First-principles data

Calculations on RaNiF4 (Cmc21) with r2SCAN+U yield a cell volume per atom of 14.9 Å3/atom.
With r²SCAN, we obtain for Nb₆PdPt (I4/mmm) a cell volume per atom of 17.3 Å3/atom.
Calculations on B₂IrLaRu (I4̄m2) with r²SCAN yield a cell volume per atom of 15.8 Å3/atom.
Calculations on AgIr3O9 (P21/m) with r²SCAN yield a cell volume per atom of 11.5 Å3/atom.
With r²SCAN, we obtain for NbSn₂Ti₃ (P3̄m1) a cell volume per atom of 18.2 Å3/atom.
With r²SCAN, we obtain for Sc4GaAsTe2 (P2/m) a cell volume per atom of 23.2 Å3/atom.
Calculations on Mg₃Pt₄Zr (Pmma) with r²SCAN yield a cell volume per atom of 16.4 Å3/atom.
Calculations on Co₂Zr₃ (C2/m) with r²SCAN yield a cell volume per atom of 17.9 Å3/atom.
Calculations on ClF₆IRb₂ (P1) with r²SCAN yield a cell volume per atom of 20.7 Å3/atom.
With r²SCAN, we obtain for Au₂La₆S (P2₁/c) a cell volume per atom of 32.5 Å3/atom.
With r²SCAN, we obtain for CaIn₂Pt (Cmcm) a cell volume per atom of 22.7 Å3/atom.
Calculations on MgMoSc (P4/nmm) with r²SCAN yield a cell volume per atom of 20.3 Å3/atom.